La2In3AgS8 in Imm2 by revTPSS (remark: doubtful: it includes the strain energy of another functional's geometry) -> ΔH_mix relative to La5AgS8 (F-43m) and In5AgS8 (F-43m) 61.80 meV per atom